{"compound": "β-gallium sesquioxide", "system": "defect pair of Mg incorporated on the Ga sublattice and H in an interstitial position, charge +1, spin 1/2, on the Ga site with 6 O at a mean 2.00 Å, about C1 symmetry, nucleus: O with 3 Ga at 1.84 to 1.97 Å, 3.04 Å from the atom with the most spin", "method": "hybrid DFT (HSE06)", "¹⁷O HFC principal value Aii (lowest in magnitude) [MHz]": 0.05, "principal component of A(¹⁷O) with the second-largest magnitude [MHz]": 0.16, "largest-magnitude principal value of the ¹⁷O hyperfine tensor [MHz]": -12.1, "core correction A1c to the ¹⁷O Fermi-contact hyperfine coupling [MHz]": 3.20}
{"compound": "monoclinic hafnium(IV) oxide", "system": "Mo in an interstitial position, charge -3, spin 1/2, about C1 symmetry, nucleus: O with 4 Hf at 2.17 to 2.28 Å and 1 Mo at 2.23 Å, 2.23 Å from the atom with the most spin", "method": "hybrid DFT (HSE06)", "remark": "this charge is never the stable one", "¹⁷O HFC principal value Aii (lowest in magnitude) [MHz]": -39.5, "principal component of A(¹⁷O) with the second-largest magnitude [MHz]": -40.3, "largest-magnitude principal value of the ¹⁷O hyperfine tensor [MHz]": -49.9, "core correction A1c to the ¹⁷O Fermi-contact hyperfine coupling [MHz]": 1.88}
{"compound": "monoclinic ordered Hf₀.₅Zr₀.₅O₂", "space_group": "Pc, No. 7", "system": "Ti incorporated on the Hf sublattice, polar orthorhombic phase, Hf and Zr in alternate (001) planes, charge -1, spin 1/2, about C1 symmetry, nucleus: O with 1 Ti at 2.06 Å, 1 Zr at 2.09 Å and 1 Hf at 2.11 Å, 2.06 Å from the atom with the most spin", "method": "hybrid DFT (HSE06)", "¹⁷O HFC principal value Aii (lowest in magnitude) [MHz]": -0.35, "principal component of A(¹⁷O) with the second-largest magnitude [MHz]": 5.41, "largest-magnitude principal value of the ¹⁷O hyperfine tensor [MHz]": 6.45, "core correction A1c to the ¹⁷O Fermi-contact hyperfine coupling [MHz]": 0.23}
{"compound": "monoclinic indium gallium zinc oxide", "space_group": "P2/m, No. 10", "system": "S incorporated on the O sublattice, Ga and Zn ordered in rows, charge +3, spin 1/2, on the O site with 3 In and 1 Zn at a mean 2.12 Å, about C1 symmetry, nucleus: O with 1 Zn at 2.02 Å, 2 In at 2.16 to 2.20 Å and 1 S at 2.27 Å, 2.27 Å from the atom with the most spin", "method": "hybrid DFT (HSE06)", "remark": "this charge is never the stable one", "¹⁷O HFC principal value Aii (lowest in magnitude) [MHz]": -44.7, "principal component of A(¹⁷O) with the second-largest magnitude [MHz]": -45.4, "largest-magnitude principal value of the ¹⁷O hyperfine tensor [MHz]": -190, "core correction A1c to the ¹⁷O Fermi-contact hyperfine coupling [MHz]": 41.7}
{"compound": "α-aluminum(III) oxide", "system": "defect pair of Si incorporated on the Al sublattice and an O vacancy defect, charge 0, spin 1/2, about C1 symmetry, nucleus: O with 4 Al at 1.84 to 2.04 Å, 4.18 Å from the atom with the most spin", "method": "hybrid DFT (HSE06)", "remark": "this charge is never the stable one", "¹⁷O HFC principal value Aii (lowest in magnitude) [MHz]": -51.1, "principal component of A(¹⁷O) with the second-largest magnitude [MHz]": -51.2, "largest-magnitude principal value of the ¹⁷O hyperfine tensor [MHz]": -68.1, "core correction A1c to the ¹⁷O Fermi-contact hyperfine coupling [MHz]": 3.53}
{"compound": "α-quartz silicon(IV) oxide", "system": "defect pair of F incorporated on the O sublattice and a Si vacancy defect, charge 0, spin 1/2, about C1 symmetry, nucleus: O with 1 O at 1.45 Å and 1 Si at 1.69 Å, 2.81 Å from the atom with the most spin", "method": "hybrid DFT (HSE06)", "¹⁷O HFC principal value Aii (lowest in magnitude) [MHz]": -5.30, "principal component of A(¹⁷O) with the second-largest magnitude [MHz]": -5.41, "largest-magnitude principal value of the ¹⁷O hyperfine tensor [MHz]": -12.0, "core correction A1c to the ¹⁷O Fermi-contact hyperfine coupling [MHz]": 1.50}
{"compound": "wurtzite zinc monoxide", "system": "Ag incorporated on the Zn sublattice, charge 0, spin 1/2, about C3v symmetry, nucleus: O with 4 Zn at 1.98 to 2.00 Å, 3.17 Å from the atom with the most spin", "method": "hybrid DFT (HSE06)", "¹⁷O HFC principal value Aii (lowest in magnitude) [MHz]": -3.42, "principal component of A(¹⁷O) with the second-largest magnitude [MHz]": -3.42, "largest-magnitude principal value of the ¹⁷O hyperfine tensor [MHz]": -6.26, "core correction A1c to the ¹⁷O Fermi-contact hyperfine coupling [MHz]": 0.52}
{"compound": "bixbyite diindium trioxide", "space_group": "Ia3̄, No. 206", "system": "defect pair of Ti incorporated on the In sublattice and an In vacancy defect, charge -1, spin 1/2, on the In site with 6 O at a mean 2.18 Å and the In site with 6 O at a mean 2.19 Å, about C1 symmetry, nucleus: O with 3 In at 2.20 to 2.27 Å, with the most spin", "method": "hybrid DFT (HSE06)", "remark": "this charge is never the stable one", "¹⁷O HFC principal value Aii (lowest in magnitude) [MHz]": 76.3, "principal component of A(¹⁷O) with the second-largest magnitude [MHz]": 77.0, "largest-magnitude principal value of the ¹⁷O hyperfine tensor [MHz]": -301, "core correction A1c to the ¹⁷O Fermi-contact hyperfine coupling [MHz]": 109}
{"compound": "orthorhombic disilicon dinitride oxide", "space_group": "Cmc2₁, No. 36", "system": "defect pair of F incorporated on the O sublattice and a Si vacancy defect, charge -2, spin 1/2, about C1 symmetry, nucleus: O with 2 Si at 1.61 to 1.63 Å, 2.78 Å from the atom with the most spin", "method": "hybrid DFT (HSE06)", "¹⁷O HFC principal value Aii (lowest in magnitude) [MHz]": 2.95, "principal component of A(¹⁷O) with the second-largest magnitude [MHz]": 3.32, "largest-magnitude principal value of the ¹⁷O hyperfine tensor [MHz]": 3.72, "core correction A1c to the ¹⁷O Fermi-contact hyperfine coupling [MHz]": -0.02}
{"compound": "cubic yttrium sesquioxide", "system": "F incorporated on the O sublattice, charge 0, spin 1/2, about C1 symmetry, nucleus: O with 4 Y at 2.21 to 2.29 Å, 2.21 Å from the atom with the most spin", "method": "hybrid DFT (HSE06)", "remark": "this charge is never the stable one", "¹⁷O HFC principal value Aii (lowest in magnitude) [MHz]": -9.07, "principal component of A(¹⁷O) with the second-largest magnitude [MHz]": -9.51, "largest-magnitude principal value of the ¹⁷O hyperfine tensor [MHz]": -19.9, "core correction A1c to the ¹⁷O Fermi-contact hyperfine coupling [MHz]": 2.10}
{"compound": "tetragonal hafnium(IV) silicate", "space_group": "I4₁/amd, No. 141", "system": "Si antisite on the Hf site, charge -1, spin 1/2, about C1 symmetry, nucleus: O with 1 Si at 1.61 Å and 1 Hf at 2.02 Å, 2.52 Å from the atom with the most spin", "method": "hybrid DFT (HSE06)", "¹⁷O HFC principal value Aii (lowest in magnitude) [MHz]": -16.7, "principal component of A(¹⁷O) with the second-largest magnitude [MHz]": -16.7, "largest-magnitude principal value of the ¹⁷O hyperfine tensor [MHz]": -30.8, "core correction A1c to the ¹⁷O Fermi-contact hyperfine coupling [MHz]": 3.31}
{"compound": "tetragonal SrTiO3", "space_group": "I4/mcm", "system": "Cu on Ti's site, charge -1, spin 1, about C1 symmetry, nucleus: O with 2 Ti at 1.95 to 2.00 Å and 2 Sr at 2.68 to 2.69 Å, 5.84 Å from the atom with the most spin, mean of 2 alike", "method": "hybrid DFT (HSE06)", "remark": "some of the distortion may be the host's own", "¹⁷O HFC principal value Aii (lowest in magnitude) [MHz]": -1.42, "principal component of A(¹⁷O) with the second-largest magnitude [MHz]": -1.43, "largest-magnitude principal value of the ¹⁷O hyperfine tensor [MHz]": -4.05, "core correction A1c to the ¹⁷O Fermi-contact hyperfine coupling [MHz]": 0.68}
{"compound": "hexagonal germanium(IV) oxide", "system": "Ge vacancy defect, charge -3, spin 1/2, about C1 symmetry, nucleus: O with 2 Ge at 1.73 to 1.89 Å, part of the defect, 3.89 Å from the atom with the most spin", "method": "hybrid DFT (HSE06)", "remark": "this charge is never the stable one", "¹⁷O HFC principal value Aii (lowest in magnitude) [MHz]": 0.17, "principal component of A(¹⁷O) with the second-largest magnitude [MHz]": 0.18, "largest-magnitude principal value of the ¹⁷O hyperfine tensor [MHz]": -0.29, "core correction A1c to the ¹⁷O Fermi-contact hyperfine coupling [MHz]": -0.01}
{"compound": "m-zirconium(IV) oxide", "system": "oxygen–zirconium divacancy, charge -1, spin 1/2, on the O site with 3 Zr at a mean 2.09 Å, about C1 symmetry, nucleus: O with 2 Zr at 2.15 to 2.22 Å, with the most spin", "method": "hybrid DFT (HSE06)", "remark": "this charge is never the stable one", "¹⁷O HFC principal value Aii (lowest in magnitude) [MHz]": 86.3, "principal component of A(¹⁷O) with the second-largest magnitude [MHz]": 87.5, "largest-magnitude principal value of the ¹⁷O hyperfine tensor [MHz]": -302, "core correction A1c to the ¹⁷O Fermi-contact hyperfine coupling [MHz]": 111}